Simulation summary

TiVRuC (#164)
functional: DFT-r2SCAN
bulk modulus K: 242 GPa

orthorhombic SnS (#62), Ga at the Sn position, 12.5% Ga
functional: rev-vdW-DF2
remark: doubtful
net spin magnetisation per cell: 0.125 Bohr magnetons
max. atomic spin moment m_s: 0.033 Bohr magnetons

chalcopyrite MgSiN2, (110)-oriented surface, 9.8 Å film
functional: TPSS
E_vac − E_CBM: 2.61 eV

LaYAl2O6 (#155), Pb at the Al position, 1 in 8
functional: DFT (LDA)
remark: doubtful: it includes the strain energy of another functional's geometry
substitution energy E_sub: 9.18 eV